Calculated properties

Formula  Space group  System  Method  Surface energy [J/m2]
orthorhombic CaHOF  Pmn2₁  (010) facet, 11.1 Å film  r²SCAN  0.54
hexagonal Ca₆Pd₂Ge  P-62m  (10-10) facet, 20.1 Å film  r²SCAN  0.58